DFT results

Pt2Cu4Al (R3m, #160) | EAM (force field) | stiffness matrix element C44: 35.16 GPa | Poisson's ratio (Hill): 0.380 | polycrystalline P-wave velocity: 4.033 km/s | speed of sound (shear waves, polycrystal): 1.776 km/s | Debye temperature ΘD from the average sound velocity: 250.7 K
Ta4Mo3W (P4/mmm, #123) | PET-OMAD-S (machine-learned potential) | stiffness matrix element C44: 46.09 GPa | Poisson's ratio (Hill): 0.384 | polycrystalline P-wave velocity: 4.392 km/s | speed of sound (shear waves, polycrystal): 1.903 km/s | Debye temperature ΘD from the average sound velocity: 252.1 K
KInBr3 (R-3, #148) | SevenNet-l3i5 (machine-learned potential) | stiffness matrix element C44: 4.75 GPa | Poisson's ratio (Hill): 0.355 | polycrystalline P-wave velocity: 2.504 km/s | speed of sound (shear waves, polycrystal): 1.185 km/s | Debye temperature ΘD from the average sound velocity: 118.5 K
CdHg2ZnS4 (P3m1, #156) | optPBE-vdW | stiffness matrix element C44: 13.38 GPa | Poisson's ratio (Hill): 0.366 | polycrystalline P-wave velocity: 3.559 km/s | speed of sound (shear waves, polycrystal): 1.635 km/s | Debye temperature ΘD from the average sound velocity: 186.7 K
HfCoSi (R-3m), on the lattice of VCoSi | SevenNet-l3i5 (machine-learned potential) | stiffness matrix element C44: 65.49 GPa | Poisson's ratio (Hill): 0.424 | polycrystalline P-wave velocity: 5.407 km/s | speed of sound (shear waves, polycrystal): 1.962 km/s | Debye temperature ΘD from the average sound velocity: 278.4 K
LuCuMgAs2 (P3m1, #156) | PET-MAD-S 1.6 (machine-learned potential) | stiffness matrix element C44: 41.16 GPa | Poisson's ratio (Hill): 0.226 | polycrystalline P-wave velocity: 4.267 km/s | speed of sound (shear waves, polycrystal): 2.540 km/s | Debye temperature ΘD from the average sound velocity: 309.2 K
Nb2Cu3Ni (P63/mmc) | MACE-MPA-0 (machine-learned potential) | stiffness matrix element C44: 65.96 GPa | Poisson's ratio (Hill): 0.333 | polycrystalline P-wave velocity: 5.426 km/s | speed of sound (shear waves, polycrystal): 2.715 km/s | Debye temperature ΘD from the average sound velocity: 378.7 K
CoNi2Ga3 (P4/mmm, #123) | SevenNet-0 (machine-learned potential) | stiffness matrix element C44: 61.02 GPa | Poisson's ratio (Hill): 0.411 | polycrystalline P-wave velocity: 4.752 km/s | speed of sound (shear waves, polycrystal): 1.843 km/s | Debye temperature ΘD from the average sound velocity: 270.3 K
Ti5Ta4Pt (P4/mmm) | EAM (force field) | stiffness matrix element C44: 85.35 GPa | Poisson's ratio (Hill): 0.360 | polycrystalline P-wave velocity: 4.488 km/s | speed of sound (shear waves, polycrystal): 2.101 km/s | Debye temperature ΘD from the average sound velocity: 270.8 K
ScFe3B2 (P6/mmm, #191) | PET-OMat-S (machine-learned potential) | stiffness matrix element C44: 136.4 GPa | Poisson's ratio (Hill): 0.334 | polycrystalline P-wave velocity: 7.050 km/s | speed of sound (shear waves, polycrystal): 3.517 km/s | Debye temperature ΘD from the average sound velocity: 535.0 K
Pt8Cd (I4/mmm, #139) | PET-MAD-S 1.6 (machine-learned potential) | stiffness matrix element C44: 61.49 GPa | Poisson's ratio (Hill): 0.383 | polycrystalline P-wave velocity: 3.708 km/s | speed of sound (shear waves, polycrystal): 1.612 km/s | Debye temperature ΘD from the average sound velocity: 216.6 K
Ba2RuMgN (P4/mmm, #123) | SevenNet-0 (machine-learned potential) | stiffness matrix element C44: 10.77 GPa | Poisson's ratio (Hill): 0.338 | polycrystalline P-wave velocity: 3.730 km/s | speed of sound (shear waves, polycrystal): 1.846 km/s | Debye temperature ΘD from the average sound velocity: 201.1 K
KBiSn2O6 (R3, #146) | PET-MAD-S 1.6 (machine-learned potential) | stiffness matrix element C44: 72.72 GPa | Poisson's ratio (Hill): 0.267 | polycrystalline P-wave velocity: 5.589 km/s | speed of sound (shear waves, polycrystal): 3.151 km/s | Debye temperature ΘD from the average sound velocity: 438.0 K
CdHg3Zn4Se8 (P3m1), on the lattice of CdHg3Zn4S8 | Stillinger-Weber (force field) | stiffness matrix element C44: 29.97 GPa | Poisson's ratio (Hill): 0.370 | polycrystalline P-wave velocity: 4.093 km/s | speed of sound (shear waves, polycrystal): 1.859 km/s | Debye temperature ΘD from the average sound velocity: 221.8 K
HfPdAu (I4mm, #107) | PET-OMat-S (machine-learned potential) | stiffness matrix element C44: 68.07 GPa | Poisson's ratio (Hill): 0.338
Fe12Mn3Ni (Pm-3m, #221) | PBEsol | stiffness matrix element C44: 153.5 GPa | largest local spin magnetic moment μ_spin: 2.189 Bohr magnetons | Poisson's ratio (Hill): 0.311 | polycrystalline P-wave velocity: 6.383 km/s | speed of sound (shear waves, polycrystal): 3.343 km/s | Debye temperature ΘD from the average sound velocity: 503.9 K